P(i) in alpha-Al2O3 (space group R-3c, No. 167) (defect charge of -1) was studied in PBEsol, where its 3rd to 4th shortest P–Al interatomic distance equals 2.22 angstrom and its spring constant for stretching between phosphorus and the 3rd to 4th closest aluminum atoms equals 11.8 eV/Å².